DFT results

(10-10) α-scandium surface, 5.7 Å thin film
functional: DFT (PBEsol)
DOS near EF (about ±0.2 eV): 1.570 states/eV per atom

Ga2InP2As (space group Imm2, orthorhombic)
functional: DFT (PBE)
bulk modulus K: 65 GPa

(110) HfTi2CN2 surface (space group I4/mmm, tetragonal), 8.8 Å thin film
functional: DFT (r2SCAN)
DOS near EF (about ±0.2 eV): 0.286 states/eV per atom

CdI2-type tin diselenide, nanosheet, N = 2 layers
functional: MS2
electron effective mass: 0.32 m0

ordered Ga0.5Al0.5As, film, in (11-20) orientation,, film thickness ~10 Å, {110}-oriented with respect to the parent cubic axes, Sb in place of the outermost As
functional: DFT (PBE)
electron affinity: 4.2 eV

(001) germanium-I surface, 4.3 Å thick hydrogen-passivated film
functional: r²SCAN+D3(BJ)
ionisation energy: 5.6 eV

gallium aluminum arsenide Ga2AlAs3 (space group P3m1, trigonal), (11-20) surface, 8.0 Å thin film
functional: PET-OMat-S (machine-learned potential)
specific surface energy: 0.6 J/m²

Sn2Ge2Se3Te (space group Pm), sheet, 2 layers
functional: DFT (PBEsol)
remark: doubtful
electron affinity: 3.9 eV